Calculated properties

- Tl3Al3P3SbAs2 (P31m): PBE (remark: doubtful: it includes the strain energy of another functional's geometry) mixing enthalpy with respect to P3m1 TlAlPAs and P3m1 TlAlPSb -2.343 meV atom⁻¹
- Tl4Al4P4SbAs3 (P3m1): PBEsol+D3(BJ) (remark: doubtful: it includes the strain energy of another functional's geometry) mixing enthalpy with respect to P3m1 TlAlPAs and P3m1 TlAlPSb 4.616 meV atom⁻¹